| Crystal | Space group | measured | Method | Shear modulus μ [GPa] | Modulus of elasticity [GPa] |
|---|---|---|---|---|---|
| LaTa2Ru3 | R3m, #160 | - | r²SCAN | 43 | 115 |
| BaAl2Ge2 | Pnma, #62 | - | r2SCAN+rVV10 | 40 | 97 |
| K2Si2O5 | Cmme, #67 | K2Si2O5 (amorphous): shear modulus 18 GPa, Young's modulus 48.9 GPa | r²SCAN | 20 | 53 |
| ZrNF | P21/c | - | r2SCAN+rVV10 | 69 | 181 |
| CsSc4B6O2 | R-3m, #166 | - | r2SCAN+rVV10 | 119 | 284 |
| CsTi3InBi4 | P6/mmm, #191 | - | r2SCAN+rVV10 | 16 | 42 |
| CsDyMgSe3 | Cmcm, #63 | - | r²SCAN | 16 | 40 |
| Pd3Se | Cmcm, #63 | - | r²SCAN | 30 | 81 |